Computed values

crystal, space group, functional, result
SrTiV2O8, C2/m, r2SCAN, density 3.52 g/cm³; energy above competing phases 5 meV/atom; cohesive energy 6.15 eV/atom
In₃PS₂, "Immm, #71", r2SCAN, density 5.65 g/cm³; energy above competing phases 117 meV/atom; cohesive energy 3.22 eV/atom; states at Fermi level 0.25 per eV per atom